ordered Al0.25In0.75P0.75As0.25 in Amm2, No. 38 by PBE (remark: doubtful: it includes the strain energy of another functional's geometry) -> formation energy referenced to the Amm2 phases of In4P3As and Al4P3As 26.26 meV/atom